First-principles data

Hf2Nb2C3 (space group C2/m), (101) surface | PBEsol | vacuum work function 3.86 eV